First-principles data

With HSE06 ΔSCF on r2SCAN geometries, we obtain for a-Ga-Zn-O (cation ratio Ga:Zn = 5:1) (defect-free) (remark: such values missed their lab check; a learned potential made the glass) a Δ⟨E_B(O 1s) − E_B(Ga 2p)⟩ relative to crystalline β-Ga2O3, mean of 8 quenched samples of -0.09 eV, a Δ⟨E_B(O 1s) − E_B(Ga 2p)⟩ relative to crystalline β-Ga2O3, minimum of 8 quenched samples of -0.13 eV, a change in the mean O 1s − Ga 2p binding-energy difference relative to crystalline β-Ga2O3, highest of 8 quenched samples of -0.01 eV, a sample-to-sample variation (1σ) of the shift in the average O 1s minus Ga 2p binding-energy separation for 8 quenched samples of 0.04 eV, a shift of the mean BE(O 1s) − BE(Zn 2p) versus crystalline ZnO, averaged over 8 quenched samples of 0.02 eV and a shift in mean E_B(O 1s) − E_B(Zn 2p) with respect to crystalline ZnO, lowest of 8 quenched samples of -0.17 eV.

With HSE06 ΔSCF on r2SCAN geometries, we obtain for amorphous Ga-Zn oxide (Ga:Zn = 1:1) (defect-free, quenched sample 6) (remark: such values missed their lab check; a learned potential made the glass) a shift in mean XPS binding energy difference (O 1s − Ga 2p), referenced to crystalline β-phase Ga2O3 of -0.07 eV and a Δ[E_B(O 1s) − E_B(Zn 2p)] (mean binding energies, relative to crystalline ZnO) of -0.13 eV.